DFT results

With SOGGA, we obtain for the (11-20) surface of Cr2HfVN4 (space group R3m) (7.6 Å film) a calculated E$_{g}$ of 0.00 eV.
Calculations on substitutional Cu on the Fe site ($\mathrm{Cu_{Fe}}$) in Be$_{12}$Fe (space group I4/mmm, #139) (site fraction 1/4) with MACE-MPA-0 (machine-learned potential) yield a substitution energy E$_{sub}$ of 1.11 eV.
Calculations on substitutional W on the Ge site ($\mathrm{W_{Ge}}$) in Ge$_{2}$N$_{2}$O (space group Cm, #8) (site fraction 1/12) with HSE06 yield a substitution energy E$_{sub}$ of 1.76 eV.
Calculations on beta-Ge3N4 (space group P63/m) with rev-vdW-DF2 yield a calculated largest spacing between adjacent energy levels near the Fermi level of 1.698 eV and a calculated energy separation between the highest filled and lowest empty states of 1.698 eV.
With r2SCAN, we obtain for a (0 0 1) slab of Ta$_{2}$WGe$_{3}$Si$_{3}$ (space group C2, #5) (film 19.8 angstroms in thickness) a surface energy of 1.93 J/m2.
Calculations on Sc2RuIrZn2 (space group Pm) with PBEsol+DMFT yield a largest lasting magnetic moment of any d shell in the paramagnetic regime of 0.067 μB, a largest instantaneous d-shell magnetic moment of 1.420 μB and a m*/m$_{band}$ of 1.053.
With PBEsol, we obtain for As substituting for N in ScZrN2 (space group R-3m) (1 in 14) a density of states within about 0.4 eV of the Fermi energy of 0.242 states/eV per atom.
Calculations on substitutional Pb on the Sn site ($\mathrm{Pb_{Sn}}$) (next to 4 S and 2 Se) in ZrSnS$_{3}$Se (space group C2/m, #12) (site fraction 1/4) with LDA (remark: doubtful: it includes the strain energy of another functional's geometry) yield a substitution energy E$_{sub}$ of 0.99 eV.